Simulation summary

[ωB97X-D3(BJ)] homogeneous gas-phase protolytic reaction between TiHBr3 and H2 producing TiH2Br2 and HBr: r_Ti–H (new bond in product 1) = 1.67 Å, MBO of the newly formed Ti–H bond in product 1 = 0.97, q_Hirshfeld(Ti) in product 1 = 0.41 e, newly formed H–Br bond distance in product 2 = 1.42 Å, Mayer bond order (MBO) of the newly formed H–Br bond in the second product = 0.99
[ωB97X-D3(BJ)] homogeneous gas reaction in which TiHF3 and BH3 swap ligands to yield TiH2F2 and BH2F: r_Ti–H (new bond in product 1) = 1.68 Å, MBO of the newly formed Ti–H bond in product 1 = 0.97, q_Hirshfeld(Ti) in product 1 = 0.68 e, newly formed B–F bond distance in product 2 = 1.32 Å, Mayer bond order (MBO) of the newly formed B–F bond in the second product = 1.21, q_Hirshfeld(B) in product 2 = 0.26 e
[ωB97X-D3(BJ)] homogeneous gas reaction in which TiH3F and SiH4 swap ligands to yield TiH4 and SiH3F: r_Ti–H (new bond in product 1) = 1.69 Å, MBO of the newly formed Ti–H bond in product 1 = 0.97, q_Hirshfeld(Ti) in product 1 = 0.57 e, newly formed Si–F bond distance in product 2 = 1.61 Å, Mayer bond order (MBO) of the newly formed Si–F bond in the second product = 1.06, q_Hirshfeld(Si) in product 2 = 0.43 e